Calculated properties

With DFT (PBEsol), we obtain for BaSrAlTaO6 (F-43m) (remark: doubtful) a hole mass (harmonic mean over directions) of 1.137 m_e.
With DFT (LDA), we obtain for Sr2ZnO3 (Immm) a hole mass (harmonic mean over directions) of 1.491 m_e, a shear modulus (Hill average) of 60.64 GPa, a Young's modulus (Hill average) of 154.9 GPa, a Poisson's ratio (Hill average) of 0.277 and a longitudinal speed of sound in a polycrystal of 5.916 km/s.